DFT results

## tetragonal zircon BiVO4, +2.4% uniaxial deformation along [110]
GGA-PBE results
remark: doubtful
low-frequency dielectric constant: 53.3
experiment: unstrained BiVO4 (C2/c): static permittivity 68 (ceramic, microwave frequency)

## BaS [P6_3/mmc, no. 194], starting from the NiAs-type structure
LDA results
low-frequency dielectric constant: 15.0
experiment: BaS (Fm-3m): static permittivity 11.3

## ordered AlP0.5As0.5 [R3m, no. 160], -1.5% uniaxial deformation along [0001]
GGA-PBEsol results
low-frequency dielectric constant: 11.0

## Mg2GeO4 [P-3m1, no. 164], under biaxial strain of -0.5% in the (0001) plane
GGA-PBE results
low-frequency dielectric constant: 8.8